DFT results

[rev-vdW-DF2] CN adlayer on the Mo/Si-terminated (110) surface of tetragonal MoSi2, A = 1.25 nm² (remark: not checked against measurements): adlayer energy of formation normalized per adsorbate, 0.8 adsorbates per nm², reference gases CH4, NH3 and H2 = 2.15 eV, adlayer energy of formation normalized per adsorbate, 2.4 adsorbates per nm², reference gases CH4, NH3 and H2 = 2.38 eV, adlayer energy of formation normalized per adsorbate, 5.6 adsorbates per nm², reference gases CH4, NH3 and H2 = 2.51 eV, adlayer energy of formation normalized per adsorbate, 6.4 adsorbates per nm², reference gases CH4, NH3 and H2 = 2.54 eV
[RPBE//rev-vdW-DF2] an adlayer of atomic Al on Mo(111), 1.2 nm² cell (remark: not checked against measurements): average formation energy per adsorbate with respect to solid Al, 0.8 adsorbates/nm² = -1.27 eV, average formation energy per adsorbate with respect to solid Al, 5.8 adsorbates/nm² = -1.22 eV, average formation energy per adsorbate with respect to solid Al, 6.7 adsorbates/nm² = -1.20 eV, average formation energy per adsorbate with respect to solid Al, 8.3 adsorbates/nm² = -1.11 eV, average formation energy per adsorbate with respect to solid Al, 11.6 adsorbates/nm² = -0.94 eV, average formation energy per adsorbate with respect to solid Al, 14.1 adsorbates/nm² = -0.86 eV
[RPBE//rev-vdW-DF2] F/Ru(0001) adlayer system with atomic F, A = 1.02 nm²: adlayer formation energy per adsorbate at 15.7/nm², with gas-phase F2 as the reference state = -2.25 eV, adlayer formation energy per adsorbate at 19.6/nm², with gas-phase F2 as the reference state = -1.71 eV